Simulation summary

We ran r2SCAN+rVV10 on Sr2Bi2Te5 (space group P-3m1) and found that its E_f is -1.0 eV per atom.
We ran DFT (r2SCAN) on Li3Nd2(BO3)3 (space group P21/c) and found that its E_f is -2.9 eV per atom.